Simulation summary

* MgPdPtCu (No. 216): DFT (r2SCAN) average volume per atom 14.2 A^3/atom
* Ca3FeIrO6 (No. 167): DFT (r2SCAN) maximum local magnetic moment 3.81 μB, net magnetization 0.00 T, energetic preference for ferromagnetism over the lowest-lying alternative ordering -2 meV per magnetic atom
* Cs4PbMnSe4 (No. 23): DFT (PBE) average volume per atom 41.4 A^3/atom
* RbPdSn3 (No. 194): r²SCAN+rVV10 incompressibility 50 GPa
* Li2MnVF6 (No. 13): r²SCAN+U maximum local magnetic moment 4.25 μB, net magnetization 0.00 T, energetic preference for ferromagnetism over the lowest-lying alternative ordering -22 meV per magnetic atom
* Sc4Ru7Ge2As4 (No. 42): DFT (r2SCAN) modulus of rigidity (G) 107 GPa, elastic modulus 268 GPa
* BaNi3Sb3 (No. 200): DFT (r2SCAN) enthalpy of formation -0.38 eV per atom
* Pr2O3 (No. 167): DFT (r2SCAN) calculated density 6.38 g/cm^3; vs measured: Pr2O3 (phase not stated): density = 6.88 g/cm³
* LaTeBr (No. 62): r²SCAN+D4 net magnetic moment μ 0.00 Bohr magnetons per atom
* Na2Mn2MoN4 (I-42m): hybrid DFT (HSE06) calculated band gap 1.88 eV
* γ-TiAl (P4/mmm): DFT (r2SCAN) modulus of rigidity (G) 78.8 GPa, elastic modulus 194 GPa; vs measured: TiAl (L1_0 (gamma), P4/mmm): Young's modulus = 174.1 GPa (polycrystal, 298 K, single-phase, composition off-stoichiometric, electropolished, tensile test); TiAl (γ, P4/mmm): shear modulus = 70.1 GPa
* Ag4PbHgO4 (No. 5): r²SCAN+rVV10 calculated density 9.10 g/cm^3, decomposition energy (negative if stable) 64 meV/atom, cohesive energy of the solid 3.21 eV per atom